Computed values

Formula	Symmetry	System	Theory	Remark	Result
ZnGa4As4S	R3m	-	GGA-PBEsol	without LO-TO splitting	highest phonon wavenumber at q = 0 (without LO–TO splitting) 337 cm⁻¹
Na₂ScAsS₄	P2/m	-	r²SCAN+D3(BJ)-ATM	-	cell volume per atom 19.8 A^3/atom
Nb₆CN₂	P312	-	GGA-PBEsol	-	bulk modulus B 271 GPa
Rh₂Ni₃	Immm	(100) biaxial strain, ε = -1%	r²SCAN	-	D(E) averaged from about 0.2 eV below to about 0.2 eV above EF 0.972 states/eV per atom; spin polarisation of the electronic states near the Fermi level -62.87 %; highest spin moment of any atom 0.951 Bohr magnetons; E_strained − E_unstrained 3.358 meV atom⁻¹